Relaxed structures from a DFT study of Y on In's site in InAl3P4 (P-43m)

They can include metastable forms and reference structures, such as a clean host or a free molecule. Learned potentials proposed many of the starting structures, and made any amorphous part.

A periodic cell (Al18In5P24Y), relaxed in r2SCAN with forces of up to 0.23 eV/Å left:
48
Lattice="-5.5794 -5.5794 5.5794 -5.5794 5.5794 5.5794 -5.5794 0 -11.1589" pbc="T T T"
P -7.018 1.439 -7.049
Al -8.336 -2.758 -5.573
In -5.562 -0.001 -5.598
Al -8.346 2.762 -5.585
P -7.006 -1.43 -4.122
P -9.701 1.453 -4.125
P -9.611 -4.033 -4.035
Al -11.15 -2.756 -2.766
Al -5.574 -2.786 -2.79
Al -13.926 -0.009 -2.808
Al -8.363 0.005 -2.793
Al -2.815 0.006 -2.825
Al -11.158 2.759 -2.764
P -4.114 -1.458 -1.464
P -7.034 1.461 -1.463
P -9.693 4.116 -1.461
P -7.018 -4.112 -1.438
P -9.696 -1.428 -1.44
P -12.616 1.437 -1.433
Al -8.367 -2.779 -0.002
In -11.159 -0.002 0.02
In -5.576 0 -0.03
Al -8.368 2.785 -0.002
P -9.717 -4.111 1.433
P -7.038 -1.425 1.432
P -4.121 1.438 1.429
P -12.621 -1.456 1.456
P -9.705 1.46 1.456
P -7.04 4.12 1.451
Al -11.164 -2.786 2.783
Al -5.586 -2.758 2.757
Al -13.92 0.007 2.817
Al -8.371 0.007 2.786
Al -2.811 -0.009 2.804
Al -5.579 2.762 2.759
P -7.122 -4.036 4.029
P -4.052 4.036 4.048
P -4.133 -1.46 4.133
P -9.724 -1.435 4.112
P -7.033 1.451 4.121
Y -5.582 -5.561 5.582
Al -8.397 -2.759 5.567
In -11.167 -0.002 5.587
In -5.575 0.004 5.575
Al -8.392 2.759 5.578
P -7.022 -1.455 7.018
P -9.718 1.437 7.043
P -7.112 4.03 7.111

A periodic cell (Al18In5P24Y, charge +2), relaxed in r2SCAN with forces of up to 0.32 eV/Å left:
48
Lattice="-5.5794 -5.5794 5.5794 -5.5794 5.5794 5.5794 -5.5794 0 -11.1589" pbc="T T T"
P -6.118 -0.598 -9.398
Al -8.168 0.137 -8.28
P -9.631 -1.434 -7.103
P -7.08 1.582 -6.826
Al -8.557 -2.968 -5.612
In -5.689 -0.065 -5.531
In -11.052 -0.002 -5.543
Al -8.409 2.913 -5.454
P -12.555 -1.47 -4.165
P -7.212 -1.559 -4.126
P -9.712 1.523 -4.058
P -10.084 -4.489 -3.898
Al -2.816 0.198 -2.969
Al -5.64 -2.79 -2.85
Al -13.844 0.003 -2.85
Al -8.391 0.025 -2.766
Al -11.232 -2.79 -2.676
Al -10.976 2.953 -2.655
P -4.094 -1.395 -1.553
P -15.197 -1.401 -1.492
P -9.733 -1.416 -1.459
P -12.608 1.542 -1.511
P -7.028 -4.072 -1.409
P -7.006 1.466 -1.439
P -9.58 4.127 -1.197
Al -8.417 -2.745 -0.021
In -11.194 0.039 -0.011
In -5.57 -0.008 -0.014
Al -8.284 2.731 0.135
P -9.819 -4.055 1.389
P -7.034 -1.443 1.413
P -3.973 1.358 1.366
P -12.631 -1.348 1.533
P -9.712 1.436 1.498
P -6.958 4.13 1.554
Al -5.3 2.749 2.65
Al -5.555 -2.718 2.728
Al -11.178 -2.723 2.81
Al -8.346 -0.017 2.759
Al -13.965 -0.011 2.952
P -6.986 -4.073 4.037
P -9.665 -1.436 4.135
P -6.897 1.47 4.08
Y -6.61 4.532 4.748
Al -8.843 2.275 5.079
Al -8.296 -2.785 5.527
In -11.183 -0.03 5.57
P -9.678 1.459 7.029

A periodic cell (Al18In5P24Y, charge -2), relaxed in r2SCAN with forces of up to 0.20 eV/Å left:
48
Lattice="-5.5794 -5.5794 5.5794 -5.5794 5.5794 5.5794 -5.5794 0 -11.1589" pbc="T T T"
P -7.042 1.414 -7.048
Al -8.368 -2.833 -5.583
In -5.578 -0.005 -5.597
Al -8.346 2.731 -5.579
P -9.644 -4.121 -4.069
P -7.037 -1.463 -4.142
P -9.71 1.434 -4.129
P -12.705 4.022 -4.006
Al -11.166 -2.833 -2.797
Al -8.367 0.006 -2.799
Al -2.803 -0.027 -2.804
Al -11.153 2.724 -2.758
Al -5.59 2.787 -2.81
P -15.183 -1.527 -1.514
P -9.711 -1.464 -1.472
P -4.129 -1.467 -1.472
P -7.04 1.457 -1.473
P -9.695 4.101 -1.463
P -7.027 -4.114 -1.438
P -12.616 1.411 -1.441
Y -0.112 -0.018 -0.06
Al -8.388 -2.785 -0.012
In -11.149 -0.015 0.004
In -5.578 -0.009 -0.032
Al -8.375 2.774 -0.012
P -9.724 -4.129 1.432
P -7.052 -1.423 1.415
P -4.132 1.455 1.432
P -12.619 -1.469 1.45
P -9.709 1.448 1.452
P -7.054 4.114 1.452
Al -5.594 -2.74 2.751
Al -13.918 0.009 2.816
Al -8.365 -0.014 2.793
Al -2.835 -0.011 2.792
Al -11.175 2.783 2.773
Al -5.581 2.811 2.791
P -7.159 -3.99 3.997
P -4.146 -1.473 4.131
P -9.742 -1.428 4.105
P -7.044 1.469 4.12
Al -8.403 -2.737 5.562
In -11.182 -0.017 5.587
In -5.604 -0.009 5.555
Al -8.386 2.793 5.583
P -7.033 -1.466 7.015
P -9.726 1.44 7.039
Al -8.36 -0.011 8.348

A periodic cell (Al18In5P24Y, charge -1, atomic moments summing to 0.2 μB), relaxed in r2SCAN with forces of up to 0.21 eV/Å left:
48
Lattice="-5.5794 -5.5794 5.5794 -5.5794 5.5794 5.5794 -5.5794 0 -11.1589" pbc="T T T"
P -7.02 1.439 -7.047
Al -8.358 -2.782 -5.578
In -5.562 -0.001 -5.594
Al -8.35 2.757 -5.588
P -7.017 -1.433 -4.131
P -9.697 1.456 -4.121
P -9.608 -4.048 -4.029
Al -11.156 -2.778 -2.784
Al -5.577 -2.769 -2.795
Al -13.932 0.007 -2.801
Al -8.36 0.002 -2.79
Al -2.824 0.004 -2.832
Al -11.162 2.752 -2.768
P -4.114 -1.458 -1.463
P -7.032 1.469 -1.466
P -9.694 4.117 -1.465
P -7.014 -4.102 -1.437
P -9.701 -1.433 -1.449
P -12.616 1.435 -1.432
Al -8.364 -2.759 -0.004
In -11.151 -0.003 0.018
In -5.581 0.001 -0.03
Y -0.009 0.008 0.007
Al -8.368 2.798 -0.003
P -9.716 -4.1 1.428
P -7.029 -1.429 1.44
P -4.123 1.44 1.43
P -12.62 -1.455 1.456
P -9.703 1.466 1.456
P -7.04 4.122 1.453
Al -11.159 -2.77 2.783
Al -5.58 -2.78 2.779
Al -13.91 0.005 2.825
Al -8.371 0.002 2.782
Al -2.808 0.011 2.798
Al -5.577 2.76 2.766
P -7.129 -4.047 4.025
P -4.043 4.041 4.041
P -4.133 -1.457 4.134
P -9.714 -1.436 4.118
P -7.039 1.455 4.12
Al -8.379 -2.777 5.571
In -11.166 -0.004 5.581
In -5.574 0.015 5.574
Al -8.39 2.754 5.583
P -7.02 -1.452 7.015
P -9.719 1.436 7.044
P -7.122 4.03 7.121

A periodic cell (Al18In5P24Y, charge +1, atomic moments summing to 0.6 μB), relaxed in r2SCAN with forces of up to 0.22 eV/Å left:
48
Lattice="-5.5794 -5.5794 5.5794 -5.5794 5.5794 5.5794 -5.5794 0 -11.1589" pbc="T T T"
P -7.053 1.435 -7.045
Al -8.299 -2.744 -5.617
In -5.57 0.003 -5.613
Al -8.384 2.776 -5.589
Y -11.114 -5.38 -5.511
P -7.004 -1.436 -4.115
P -9.708 1.441 -4.135
P -9.485 -3.943 -3.904
Al -8.37 0.007 -2.807
Al -2.828 -0.028 -2.846
Al -11.157 2.767 -2.799
Al -5.586 2.776 -2.803
Al -11.199 -2.738 -2.731
P -4.119 -1.465 -1.464
P -12.611 1.429 -1.465
P -7.038 1.45 -1.465
P -9.706 4.1 -1.458
P -7.001 -4.111 -1.423
P -9.69 -1.43 -1.444
Al -8.369 -2.788 0
In -11.166 0.001 0.021
In -5.574 -0.001 -0.031
Al -8.368 2.77 -0.006
P -9.726 -4.123 1.423
P -12.62 -1.471 1.445
P -7.04 -1.435 1.434
P -4.134 1.44 1.447
P -7.041 4.106 1.442
P -9.7 1.446 1.451
Al -5.58 -2.776 2.74
Al -8.37 -0.006 2.79
Al -2.818 -0.024 2.788
Al -11.145 2.781 2.788
Al -5.593 2.772 2.781
Al -13.878 -0.053 2.861
P -7.148 -4.055 3.997
P -4.142 -1.479 4.126
P -9.727 -1.449 4.104
P -7.038 1.438 4.117
P -4.115 4.095 4.096
Al -8.417 -2.781 5.565
In -11.156 -0.019 5.596
In -5.584 -0.003 5.571
Al -8.369 2.771 5.565
P -7.037 -1.476 7.007
P -9.699 1.443 7.029
P -7.068 4.082 7.058
Al -8.365 -0.026 8.35

A periodic cell (Al36In11P48Y), relaxed in r2SCAN:
96
Lattice="5.5794 11.1589 5.5794 5.5794 5.5794 -11.1589 -5.5794 11.1589 -5.5794" pbc="T T T"
P 1.453 15.283 -12.613
In 0.002 11.167 -11.161
Al 2.788 13.947 -11.158
In -0.003 16.743 -11.161
Al 2.789 19.528 -11.154
P 4.124 9.704 -9.706
P 1.46 12.614 -9.702
P -1.454 15.281 -9.707
P 4.128 15.279 -9.709
P 1.458 18.192 -9.7
P 4.125 20.865 -9.706
Al 2.787 11.153 -8.37
Al 0.002 13.945 -8.374
Al 5.578 13.944 -8.369
Al 2.791 16.729 -8.374
Al 5.577 19.527 -8.373
Al 2.786 22.308 -8.367
Al 5.585 8.394 -8.346
Al 5.571 25.083 -8.344
P 4.115 7.039 -7.041
P 1.453 9.701 -7.033
P 7.033 9.722 -7.013
P -1.463 12.619 -7.044
P 4.115 12.616 -7.04
P 1.456 15.276 -7.041
P 7.032 15.281 -7.035
P 4.118 18.194 -7.045
P 1.449 20.859 -7.033
P 7.021 20.873 -7.04
P 4.11 23.76 -7.023
In -0.003 5.588 -5.577
Al 2.785 8.365 -5.577
Y -5.575 11.148 -5.574
In -0.002 11.164 -5.583
In 5.562 11.164 -5.57
Al 2.787 13.946 -5.581
Al 8.341 13.923 -5.571
Al -2.767 13.973 -5.574
In 0.01 16.744 -5.598
In 5.578 16.743 -5.583
Al 2.793 19.528 -5.585
Al 8.349 19.547 -5.586
P 1.457 7.035 -4.119
P -1.454 9.704 -4.127
P 4.118 9.697 -4.125
P 1.459 12.612 -4.123
P 7.016 12.6 -4.111
P -4.052 12.692 -4.051
P -1.433 15.301 -4.127
P 4.126 15.28 -4.131
P 1.468 18.179 -4.142
P 7.039 18.194 -4.122
P 4.144 20.858 -4.144
P 9.626 15.207 -4.05
Al 2.789 5.574 -2.792
Al 0 8.368 -2.791
Al 5.578 8.367 -2.792
Al 2.785 11.149 -2.789
Al -2.769 11.163 -2.77
Al 0.005 13.949 -2.791
Al 5.573 13.948 -2.786
Al -2.79 16.734 -2.79
Al 2.792 16.729 -2.794
Al 8.342 16.727 -2.765
Al 0.006 19.503 -2.818
Al 5.582 19.526 -2.792
Al 2.813 22.307 -2.817
P 1.454 4.123 -1.456
P -1.463 7.038 -1.463
P 4.118 7.037 -1.465
P 1.451 9.699 -1.453
P 4.114 12.614 -1.462
P 1.454 15.285 -1.455
P -1.463 18.201 -1.463
P 4.135 18.181 -1.469
P 1.529 20.787 -1.532
P -1.447 12.622 -1.447
P 7.014 15.278 -1.436
In -0.003 5.584 -0.004
Al 2.789 8.364 -0.001
In -0.001 11.159 -0.002
In 5.577 11.164 -0.002
Al 2.786 13.947 -0.002
Al 8.366 13.947 0.002
In -0.001 16.747 -0.002
Al 2.814 19.505 -0.008
P 1.445 12.615 1.445
P 4.119 15.294 1.441
P 1.457 7.034 1.457
P 4.124 9.702 1.451
P 7.037 12.614 1.459
P 1.46 18.2 1.459
Al 2.771 11.161 2.771
Al 5.573 13.968 2.769
Al 2.787 16.734 2.788
P 4.056 12.683 4.055

A periodic cell (Al18In5P24Y, charge +1, net moment 1 μB), relaxed in HSE06:
48
Lattice="-5.5794 -5.5794 5.5794 -5.5794 5.5794 5.5794 -5.5794 0 -11.1589" pbc="T T T"
P -7.057 1.423 -7.045
Al -8.295 -2.729 -5.65
In -5.565 0.007 -5.603
Al -8.388 2.775 -5.597
Y -11.054 -5.412 -5.457
P -7.013 -1.443 -4.119
P -9.712 1.445 -4.14
P -9.461 -3.892 -3.88
Al -8.373 0.011 -2.809
Al -2.804 -0.016 -2.817
Al -11.166 2.768 -2.805
Al -5.584 2.777 -2.799
Al -11.235 -2.726 -2.729
P -4.122 -1.463 -1.466
P -9.694 -1.439 -1.453
P -12.613 1.42 -1.475
P -7.039 1.449 -1.47
P -9.717 4.098 -1.456
P -7.016 -4.109 -1.439
Al -8.374 -2.791 0.004
In -11.165 0.002 0.018
In -5.58 -0.002 -0.029
Al -8.366 2.771 -0.006
P -9.714 -4.128 1.441
P -12.619 -1.477 1.435
P -7.04 -1.44 1.431
P -9.698 1.445 1.449
P -4.136 1.443 1.438
P -7.044 4.112 1.442
Al -5.6 -2.787 2.751
Al -8.368 -0.006 2.788
Al -2.819 -0.024 2.77
Al -11.141 2.781 2.783
Al -5.593 2.775 2.774
Al -13.882 -0.07 2.856
P -7.084 -4.102 4.066
P -9.724 -1.45 4.106
P -4.153 -1.466 4.114
P -7.039 1.447 4.115
P -4.128 4.1 4.102
Al -8.407 -2.793 5.551
In -11.158 -0.02 5.588
In -5.589 0.002 5.566
Al -8.375 2.774 5.565
P -7.049 -1.464 6.998
P -9.713 1.448 7.027
P -7.059 4.088 7.042
Al -8.383 -0.025 8.346

A periodic cell (Al18In5P24Y), relaxed in HSE06:
48
Lattice="-5.5794 -5.5794 5.5794 -5.5794 5.5794 5.5794 -5.5794 0 -11.1589" pbc="T T T"
P -7.019 1.438 -7.049
Al -8.34 -2.762 -5.572
In -5.563 0 -5.599
Al -8.349 2.765 -5.589
P -7.008 -1.431 -4.124
P -9.703 1.454 -4.128
P -9.626 -4.046 -4.049
Al -11.15 -2.761 -2.769
Al -5.574 -2.786 -2.79
Al -13.929 -0.011 -2.804
Al -8.365 0.006 -2.794
Al -2.811 0.009 -2.82
Al -11.16 2.762 -2.768
P -4.113 -1.458 -1.463
P -7.033 1.46 -1.464
P -9.694 4.118 -1.462
P -7.02 -4.113 -1.439
P -9.7 -1.429 -1.44
P -12.615 1.437 -1.434
Al -8.367 -2.777 -0.003
In -11.158 0 0.021
In -5.575 0.001 -0.031
Al -8.368 2.786 -0.003
P -9.715 -4.113 1.433
P -7.033 -1.426 1.432
P -4.12 1.438 1.429
P -12.621 -1.457 1.455
P -9.703 1.46 1.457
P -7.04 4.12 1.453
Al -11.163 -2.786 2.783
Al -5.586 -2.761 2.762
Al -13.924 0.009 2.812
Al -8.369 0.006 2.787
Al -2.809 -0.012 2.8
Al -5.577 2.764 2.762
P -7.108 -4.048 4.043
P -4.133 -1.457 4.134
P -9.724 -1.434 4.116
P -7.033 1.454 4.122
P -4.065 4.048 4.059
Y -5.582 -5.563 5.582
Al -8.394 -2.763 5.566
In -11.169 -0.001 5.588
In -5.577 0.005 5.575
Al -8.388 2.762 5.583
P -7.022 -1.455 7.018
P -9.718 1.437 7.043
P -7.098 4.043 7.099

A periodic cell (Al18In5P24Y, charge -1, net moment 1 μB), relaxed in HSE06:
48
Lattice="-5.5794 -5.5794 5.5794 -5.5794 5.5794 5.5794 -5.5794 0 -11.1589" pbc="T T T"
P -7.02 1.438 -7.048
Al -8.366 -2.788 -5.58
In -5.564 -0.001 -5.595
Al -8.354 2.758 -5.592
P -7.021 -1.436 -4.136
P -9.698 1.456 -4.121
P -9.618 -4.061 -4.038
Al -11.158 -2.783 -2.791
Al -5.578 -2.768 -2.795
Al -13.938 0.009 -2.793
Al -8.361 0.001 -2.791
Al -2.822 0.006 -2.829
Al -11.165 2.755 -2.772
P -4.113 -1.458 -1.461
P -9.707 -1.433 -1.45
P -7.031 1.469 -1.466
P -9.697 4.118 -1.465
P -7.016 -4.102 -1.436
P -12.613 1.436 -1.431
Al -8.364 -2.755 -0.004
In -11.15 -0.002 0.021
In -5.58 0 -0.031
Al -8.367 2.799 -0.004
P -9.716 -4.102 1.426
P -7.022 -1.431 1.442
P -4.124 1.44 1.428
P -12.621 -1.456 1.453
P -9.701 1.468 1.457
P -7.038 4.122 1.455
Al -11.157 -2.769 2.783
Al -5.577 -2.787 2.787
Al -13.912 0.007 2.823
Al -8.371 0.001 2.782
Al -2.803 0.011 2.791
Al -5.573 2.76 2.77
P -7.119 -4.06 4.035
P -4.133 -1.451 4.134
P -9.712 -1.438 4.124
P -7.041 1.457 4.118
P -4.056 4.052 4.054
Y -5.585 -5.567 5.584
Al -8.371 -2.783 5.574
In -11.167 -0.003 5.582
In -5.577 0.018 5.574
Al -8.386 2.756 5.588
P -7.021 -1.447 7.017
P -9.719 1.435 7.043
P -7.107 4.044 7.106

A periodic cell (Al18In5P24Y, charge +2), relaxed in HSE06:
48
Lattice="-5.5794 -5.5794 5.5794 -5.5794 5.5794 5.5794 -5.5794 0 -11.1589" pbc="T T T"
P -6.12 -0.602 -9.404
Al -8.162 0.137 -8.28
P -9.631 -1.43 -7.103
P -7.081 1.583 -6.823
Al -8.549 -2.957 -5.62
In -5.693 -0.071 -5.542
In -11.059 -0.002 -5.55
Al -8.416 2.915 -5.453
P -12.549 -1.476 -4.166
P -7.209 -1.562 -4.128
P -9.718 1.519 -4.061
P -10.091 -4.498 -3.921
Al -2.813 0.21 -2.968
Al -5.638 -2.791 -2.845
Al -13.849 -0.006 -2.848
Al -8.39 0.025 -2.766
Al -11.226 -2.803 -2.681
Al -10.978 2.953 -2.656
P -4.08 -1.39 -1.555
P -15.208 -1.395 -1.484
P -9.735 -1.418 -1.459
P -12.612 1.54 -1.514
P -7.029 -4.075 -1.408
P -7.005 1.465 -1.439
P -9.578 4.123 -1.2
Al -8.417 -2.746 -0.017
In -11.193 0.045 -0.012
In -5.566 -0.013 -0.021
Al -8.28 2.731 0.138
P -9.833 -4.059 1.381
P -7.032 -1.439 1.416
P -3.969 1.35 1.362
P -12.633 -1.341 1.528
P -9.711 1.436 1.5
P -6.961 4.128 1.57
Al -5.29 2.751 2.649
Al -5.56 -2.723 2.737
Al -11.18 -2.718 2.811
Al -8.347 -0.015 2.766
Al -13.975 -0.005 2.945
P -6.976 -4.085 4.051
P -9.67 -1.43 4.143
P -6.892 1.485 4.078
Y -6.59 4.549 4.748
Al -8.841 2.277 5.086
Al -8.294 -2.788 5.524
In -11.191 -0.031 5.58
P -9.685 1.452 7.036

A periodic cell (Al18In5P24Y, charge -2), relaxed in HSE06:
48
Lattice="-5.5794 -5.5794 5.5794 -5.5794 5.5794 5.5794 -5.5794 0 -11.1589" pbc="T T T"
P -7.043 1.411 -7.049
Al -8.377 -2.842 -5.582
In -5.575 0.001 -5.593
Al -8.348 2.728 -5.58
P -9.66 -4.138 -4.081
P -7.041 -1.461 -4.149
P -9.715 1.428 -4.133
P -12.687 4.036 -4.015
Al -11.168 -2.84 -2.803
Al -5.6 -2.793 -2.809
Al -8.368 0.007 -2.798
Al -2.796 -0.029 -2.797
Al -11.155 2.723 -2.761
Al -5.592 2.789 -2.812
P -15.188 -1.521 -1.502
P -9.72 -1.461 -1.475
P -4.13 -1.472 -1.474
P -7.037 1.455 -1.47
P -9.702 4.107 -1.464
P -7.026 -4.114 -1.435
P -12.618 1.411 -1.442
Y -0.107 -0.024 -0.067
Al -8.392 -2.78 -0.015
In -11.147 -0.008 0.008
In -5.576 -0.016 -0.032
Al -8.379 2.776 -0.016
P -9.715 -4.128 1.439
P -12.621 -1.465 1.447
P -7.048 -1.43 1.417
P -4.139 1.458 1.429
P -9.704 1.448 1.458
P -7.055 4.11 1.451
Al -5.59 -2.743 2.761
Al -13.921 0.013 2.815
Al -8.362 -0.02 2.797
Al -2.834 -0.006 2.781
Al -5.58 2.815 2.796
P -7.143 -4.002 4.011
P -4.139 -1.467 4.132
P -9.741 -1.435 4.108
P -7.045 1.474 4.119
In -5.608 -0.009 5.549
Al -8.395 -2.742 5.564
In -11.181 -0.02 5.589
Al -8.379 2.801 5.585
P -7.033 -1.462 7.019
P -9.725 1.445 7.035
Al -8.369 -0.007 8.35

A periodic cell (Al18In5P24Y, charge +1, net moment 1 μB), relaxed in DD-RSH-CAM:
48
Lattice="-5.5794 -5.5794 5.5794 -5.5794 5.5794 5.5794 -5.5794 0 -11.1589" pbc="T T T"
P -7.061 1.427 -7.046
Al -8.296 -2.732 -5.648
In -5.567 0.006 -5.604
Al -8.39 2.777 -5.596
Y -11.057 -5.402 -5.459
P -7.015 -1.445 -4.117
P -9.711 1.447 -4.138
P -9.464 -3.898 -3.883
Al -8.373 0.011 -2.809
Al -2.806 -0.017 -2.819
Al -11.166 2.77 -2.806
Al -5.584 2.777 -2.8
Al -11.233 -2.729 -2.73
P -4.12 -1.466 -1.469
P -9.691 -1.442 -1.456
P -12.614 1.423 -1.477
P -7.041 1.451 -1.471
P -9.714 4.095 -1.458
P -7.017 -4.108 -1.439
Al -8.374 -2.791 0.004
In -11.164 0.001 0.017
In -5.579 -0.003 -0.028
Al -8.366 2.771 -0.006
P -9.713 -4.126 1.442
P -12.621 -1.479 1.438
P -7.042 -1.442 1.434
P -4.134 1.446 1.442
P -7.046 4.11 1.444
P -9.696 1.446 1.451
Al -5.597 -2.787 2.751
Al -8.368 -0.006 2.789
Al -2.817 -0.024 2.77
Al -11.143 2.78 2.783
Al -5.593 2.777 2.776
Al -13.882 -0.069 2.856
P -7.088 -4.101 4.062
P -9.72 -1.454 4.103
P -4.149 -1.47 4.112
P -7.041 1.449 4.114
P -4.132 4.105 4.106
Al -8.407 -2.793 5.553
In -11.157 -0.021 5.588
In -5.589 0.001 5.566
Al -8.373 2.775 5.565
P -7.052 -1.467 7.001
P -9.708 1.45 7.029
P -7.055 4.093 7.038
Al -8.383 -0.025 8.348

A periodic cell (Al18In5P24Y), relaxed in DD-RSH-CAM:
48
Lattice="-5.5794 -5.5794 5.5794 -5.5794 5.5794 5.5794 -5.5794 0 -11.1589" pbc="T T T"
P -7.022 1.441 -7.051
Al -8.341 -2.763 -5.573
In -5.564 0 -5.599
Al -8.35 2.766 -5.588
P -9.627 -4.047 -4.05
P -7.011 -1.434 -4.122
P -9.7 1.456 -4.126
Al -11.151 -2.761 -2.77
Al -5.574 -2.786 -2.79
Al -13.93 -0.011 -2.804
Al -8.365 0.006 -2.794
Al -2.81 0.009 -2.819
Al -11.16 2.763 -2.769
P -4.11 -1.461 -1.465
P -7.035 1.462 -1.465
P -9.692 4.115 -1.464
P -7.023 -4.111 -1.442
P -9.697 -1.432 -1.443
P -12.617 1.439 -1.437
Al -8.367 -2.778 -0.002
In -11.158 0 0.021
In -5.574 0.001 -0.03
Al -8.368 2.786 -0.003
P -9.713 -4.111 1.436
P -7.036 -1.429 1.435
P -4.118 1.441 1.432
P -12.624 -1.459 1.457
P -9.7 1.462 1.459
P -7.042 4.118 1.455
Al -11.163 -2.786 2.783
Al -5.585 -2.762 2.762
Al -13.925 0.009 2.811
Al -8.369 0.006 2.787
Al -2.808 -0.011 2.799
Al -5.577 2.765 2.763
P -7.107 -4.049 4.045
P -4.131 -1.46 4.132
P -9.721 -1.438 4.113
P -7.035 1.456 4.119
P -4.066 4.051 4.06
Y -5.582 -5.562 5.583
Al -8.393 -2.764 5.566
In -11.168 -0.001 5.587
In -5.577 0.005 5.575
Al -8.387 2.763 5.582
P -7.025 -1.457 7.021
P -9.715 1.439 7.045
P -7.097 4.045 7.097

A periodic cell (Al18In5P24Y, charge -1, net moment 1 μB), relaxed in DD-RSH-CAM:
48
Lattice="-5.5794 -5.5794 5.5794 -5.5794 5.5794 5.5794 -5.5794 0 -11.1589" pbc="T T T"
P -7.023 1.441 -7.05
Al -8.366 -2.788 -5.58
In -5.564 -0.001 -5.594
Al -8.355 2.759 -5.592
P -7.023 -1.439 -4.133
P -9.696 1.458 -4.119
P -9.62 -4.062 -4.04
Al -11.158 -2.784 -2.791
Al -5.577 -2.768 -2.795
Al -13.937 0.008 -2.794
Al -8.361 0.001 -2.791
Al -2.821 0.006 -2.829
Al -11.165 2.756 -2.773
P -4.11 -1.461 -1.463
P -9.704 -1.436 -1.453
P -7.033 1.471 -1.468
P -9.695 4.116 -1.468
P -7.018 -4.1 -1.439
P -12.616 1.438 -1.434
Al -8.364 -2.755 -0.004
In -11.15 -0.002 0.021
In -5.58 0 -0.031
Al -8.367 2.8 -0.004
P -9.713 -4.099 1.429
P -7.024 -1.434 1.445
P -4.122 1.443 1.432
P -12.624 -1.458 1.455
P -9.699 1.47 1.459
P -7.04 4.12 1.458
Al -11.158 -2.768 2.783
Al -5.577 -2.787 2.787
Al -13.913 0.006 2.822
Al -8.371 0 2.782
Al -2.803 0.01 2.792
Al -5.574 2.762 2.771
P -7.117 -4.062 4.037
P -4.131 -1.454 4.131
P -9.709 -1.441 4.121
P -7.043 1.459 4.116
P -4.058 4.054 4.055
Y -5.586 -5.568 5.585
Al -8.371 -2.783 5.574
In -11.168 -0.004 5.581
In -5.577 0.018 5.574
Al -8.385 2.757 5.587
P -7.024 -1.45 7.02
P -9.716 1.437 7.045
P -7.106 4.045 7.105

A periodic cell (Al18In5P24Y, charge +2), relaxed in DD-RSH-CAM:
48
Lattice="-5.5794 -5.5794 5.5794 -5.5794 5.5794 5.5794 -5.5794 0 -11.1589" pbc="T T T"
P -6.122 -0.604 -9.404
Al -8.161 0.136 -8.28
P -9.629 -1.432 -7.106
P -7.086 1.587 -6.824
Al -8.552 -2.961 -5.622
In -5.695 -0.072 -5.543
In -11.059 -0.002 -5.549
Al -8.418 2.919 -5.452
P -12.552 -1.479 -4.164
P -7.215 -1.566 -4.127
P -9.716 1.522 -4.059
P -10.092 -4.499 -3.923
Al -2.81 0.212 -2.966
Al -5.638 -2.79 -2.846
Al -13.849 -0.005 -2.849
Al -8.39 0.024 -2.767
Al -11.227 -2.805 -2.682
Al -10.977 2.953 -2.657
P -4.079 -1.39 -1.56
P -15.211 -1.386 -1.478
P -9.733 -1.422 -1.464
P -12.614 1.543 -1.519
P -7.031 -4.073 -1.411
P -7.007 1.467 -1.441
P -9.575 4.121 -1.201
Al -8.417 -2.747 -0.018
In -11.193 0.045 -0.014
In -5.565 -0.014 -0.019
Al -8.278 2.731 0.14
P -9.832 -4.058 1.383
P -7.036 -1.443 1.418
P -3.966 1.353 1.365
P -12.634 -1.342 1.531
P -9.709 1.438 1.502
P -6.964 4.126 1.575
Al -5.56 -2.723 2.737
Al -5.287 2.755 2.652
Al -11.18 -2.718 2.811
Al -8.347 -0.015 2.767
Al -13.976 -0.004 2.944
P -6.968 -4.088 4.056
P -9.667 -1.434 4.141
P -6.891 1.486 4.074
Y -6.596 4.544 4.749
Al -8.839 2.279 5.084
Al -8.293 -2.79 5.524
In -11.19 -0.031 5.581
P -9.68 1.457 7.038

A periodic cell (Al18In5P24Y, charge -2), relaxed in DD-RSH-CAM:
48
Lattice="-5.5794 -5.5794 5.5794 -5.5794 5.5794 5.5794 -5.5794 0 -11.1589" pbc="T T T"
P -7.046 1.414 -7.052
Al -8.378 -2.843 -5.582
In -5.575 0.001 -5.592
Al -8.349 2.728 -5.58
P -9.66 -4.139 -4.081
P -7.044 -1.464 -4.147
P -9.712 1.43 -4.131
P -12.686 4.038 -4.017
Al -11.169 -2.841 -2.804
Al -5.6 -2.793 -2.809
Al -8.367 0.006 -2.798
Al -2.797 -0.029 -2.798
Al -11.155 2.723 -2.762
Al -5.593 2.789 -2.812
P -15.19 -1.519 -1.5
P -9.718 -1.465 -1.479
P -4.127 -1.474 -1.476
P -7.039 1.457 -1.472
P -9.701 4.105 -1.467
P -7.028 -4.111 -1.437
P -12.621 1.413 -1.446
Y -0.105 -0.022 -0.064
Al -8.392 -2.779 -0.015
In -11.147 -0.008 0.007
In -5.575 -0.016 -0.031
Al -8.379 2.777 -0.016
P -9.713 -4.124 1.441
P -12.624 -1.467 1.448
P -7.051 -1.432 1.421
P -4.136 1.462 1.431
P -9.702 1.451 1.459
P -7.057 4.108 1.454
Al -5.59 -2.744 2.762
Al -13.921 0.012 2.816
Al -8.362 -0.019 2.797
Al -2.833 -0.006 2.78
Al -5.579 2.816 2.796
P -7.142 -4.005 4.013
P -4.136 -1.469 4.129
P -9.738 -1.438 4.105
P -7.048 1.477 4.116
In -5.608 -0.008 5.549
Al -8.394 -2.742 5.564
In -11.18 -0.021 5.588
Al -8.379 2.801 5.586
P -7.035 -1.464 7.022
P -9.724 1.448 7.037
Al -8.37 -0.007 8.35
